1. NdSBr [P21/c]: MACE-MPA-0 (machine-learned potential) formation energy from the elements -2.10 eV/atom
2. Ca-Mg-La-Pt compound Ca3MgLa2Pt4 [C222]: SCAN+rVV10 formation energy from the elements -0.92 eV/atom
3. BaSr2Fe2SnO9 [P-3m1]: rMS-RPBEl (remark: doubtful: it includes the strain energy of another functional's geometry) formation energy from the elements -1.86 eV/atom
4. Au-Cu-In-Sn compound Au2Cu3InSn6 [P-3m1]: DFT (PBEsol) formation energy from the elements -0.09 eV/atom
5. Tl2RuCl2Br4 [C2/m]: r2SCAN meta-GGA formation energy from the elements -0.89 eV/atom
6. Mg2Zn3S2O3 [P1]: r2SCAN meta-GGA formation energy from the elements -1.71 eV/atom
7. MgHgZn2SeS3 [Cm]: OFR2 formation energy from the elements -0.83 eV/atom
8. indium gallium selenide (InGaSe3) [Cmc21], two-dimensional crystal, 1 monolayer: PET-OMat-S+D3(BJ) (machine-learned potential) formation energy from the elements -0.49 eV/atom
9. Ti-W-Al compound TiW2Al9 [Fmmm]: PET-OMAD-S (machine-learned potential) formation energy from the elements -0.24 eV/atom
10. WMoS2Te2 [Pm]: rVV10 formation energy from the elements -0.46 eV/atom
11. MgPb4Se5 [C2/m]: PET-OMAD-S (machine-learned potential) formation energy from the elements -0.66 eV/atom
12. niobium tungsten boride (Nb2WB6) [R-3m]: r2SCAN-L (remark: doubtful: it includes the strain energy of another functional's geometry) formation energy from the elements -0.47 eV/atom
13. La-Ce-Ir-Ga compound LaCeIr2Ga6 [Amm2]: SCAN (remark: doubtful: it includes the strain energy of another functional's geometry) formation energy from the elements -0.77 eV/atom
14. La-Ni-Ga compound La3Ni4Ga2 [C2/m]: vdW-DF2 (remark: doubtful: it includes the strain energy of another functional's geometry) formation energy from the elements -0.46 eV/atom
15. scandium rhenium oxide (Sc6ReO12) [R-3]: r2SCAN meta-GGA formation energy from the elements -3.41 eV/atom
16. Sr-Pt-In compound SrPt2In2 [C2/m]: DFT (PBEsol) formation energy from the elements -0.64 eV/atom